DFT results

MnS2 [Pnnm]; LDA (remark: not the ground state; doubtful: it includes the strain energy of another functional's geometry); energy difference ΔE vs. the pyrite-type (Pa-3) polymorph: -95.42 meV/atom
B2 MnAu [Pm-3m]; PBEsol+SOC; density of states N(E) averaged over approximately EF ± 0.4 eV: 0.596 states/eV per atom; maximum spin magnetic moment on a single atom: 3.883 μ_B [expt.: MnAu (body-centred tetragonal, c/a < 1, P4/mmm): ordered moment = 4.2 μB (for Mn)]
w-BN [P63mc], +2% [11-20] uniaxial strain; HSE06@PBE; computed bandgap energy: 6.58 eV [expt.: unstrained BN (hexagonal, P63/mmc): band gap = 5.95 eV]
SnSSe [P3m1]; rev-vdW-DF2; mean atomic volume: 24.6 A^3/atom
Y2TaNbO8 [C2], +3% uniaxial strain along [010]; r²SCAN; length of lattice vector a: 6.994 Å; lattice constant b: 11.31 Å; lattice parameter c: 5.044 Å; mass per unit volume: 6.405 g/cm^3; average nearest-neighbor distance ⟨dNN⟩: 1.956 Å; shortest center-to-vertex distance in the Ta coordination polyhedron: 1.870 Å
Al2InGa3Sb6 [P31m], +1.2% biaxial strain in the (0001) plane; GGA-PBEsol; elastic strain energy: 2.861 meV/atom; average in-plane stress (σxx + σyy)/2 (tensile > 0): 1.311 GPa
Mn2CoNi [Pmmm], at 8 GPa; rVV10; net magnetization: 0.04 μB per atom
Cu2InScO4 [P2/m]; GGA-PBEsol; average nearest-neighbor distance at the 6-coordinate Sc site: 2.125 Å
Pd2PtCo3O6 [C2/m], P = 2.5 GPa; GGA-PBE; maximum first-shell Pt–neighbour separation r_max: 1.997 Å; relative volume change: -1.185 %
Mg2ZrTiS6 [R3]; GGA-PBE; compression modulus: 72 GPa
TaRu3 [Pm-3m]; GGA-PBE; mean atomic volume: 14.8 A^3/atom
ScGaAl6N8 [C2/m], under biaxial strain of +1.5% in the (100) plane; mBJ; computed smallest direct gap: 3.834 eV
Cs3Bi2Br9 [P-3m1], +4.5% [1-100] uniaxial strain; GGA-PBEsol; computed smallest direct gap: 2.381 eV [expt.: Cs3Bi2Br9 (P-3m1): band gap = 2.54 eV (undoped)]
antiperovskite Ca3SnO [Pm-3m]; SevenNet-l3i5 (machine-learned potential); compression modulus: 57 GPa
Pb2BiTaO6 [P4/mmm], on the lattice of Ba2BiTaO6; GGA-PBE; density of states N(E) averaged over approximately EF ± 0.2 eV: 0.149 states/eV per atom
GaAlSe3 [Cm]; GGA-PBEsol; heat of formation: -0.62 eV atom⁻¹
Zr4PtZn [C2/m], under biaxial strain of +1% in the (001) plane; MACE-MPA-0 (machine-learned potential); mean atomic volume: 20.4 A^3/atom
Zn4SeTe3 [I-42m]; GGA-PBEsol; mean atomic volume: 26.4 A^3/atom
TiWO5 [Pm], P = 7.5 GPa; r²SCAN; mean atomic volume: 11.4 A^3/atom
CsNaVO3 [Cmcm]; PBE+U; maximum spin magnetic moment on a single atom: 1.070 μ_B
Ag3NiAl4 [R3]; GGA-PBEsol; heat of formation: -0.17 eV atom⁻¹
Zr2Ti2Pt3Si5 [C2]; SCAN (remark: doubtful: it includes the strain energy of another functional's geometry); heat of formation: -0.64 eV atom⁻¹
LaGaSc2O6 [R3]; vdW-DF-cx (remark: doubtful); average electron effective mass: 2.95 m₀
TiCu [P-6m2], under biaxial strain of -0.8% in the (0001) plane; EAM (force field) (remark: doubtful: it relaxed to a cell whose proportions differ from the given one's by over 8%); lowest optical phonon frequency at Γ (imaginary shown as negative): 113.5 cm^-1
NaTl-type LiAl; GGA-PBEsol; heat of formation: -0.18 eV atom⁻¹ [expt.: formation enthalpy = -48.1 kJ/mol (298 K)]
MnFe2Pd2Ni7 [Pmm2]; SevenNet-l3i5 (machine-learned potential); compression modulus: 168 GPa
InGaAl2P4 [P3m1], under biaxial strain of +3% in the (0001) plane; GFN1-xTB (tight binding) (remark: without LO-TO splitting); top zone-centre optical mode: 386 cm^-1
B2 CoAl [Pm-3m], on the lattice of CoFe; GGA-PBE; density of states N(E) averaged over approximately EF ± 0.2 eV: 0.418 states/eV per atom; average band velocity magnitude at EF: 2.847 10⁵ m/s; G_VRH: 116.8 GPa; Hill-averaged Young's modulus: 289.6 GPa; single-crystal elastic constant C11: 298.8 GPa; single-crystal elastic constant C12: 128.6 GPa [expt.: unstrained CoAl (B2, Pm-3m): Young's modulus = 294 GPa]
NaZn2Al2 [I4/mmm]; LDA; density of states N(E) averaged over approximately EF ± 0.2 eV: 0.339 states/eV per atom
LaYSc2O6 [P-3m1], same cell size and shape as LaYAl2O6; LDA; average nearest-neighbor distance ⟨dNN⟩: 2.006 Å; average nearest-neighbor distance at the 2-coordinate Sc site: 1.921 Å
Bi2FeAlO6 [R3], -1% biaxial strain in the (0001) plane; GGA-PBEsol (remark: not the ground state); net magnetization: 0.50 μB per atom
Ti3ZrO8 [P-4m2], on the lattice of Hf3ZrO8; GGA-PBEsol; average electron effective mass: 0.79 m₀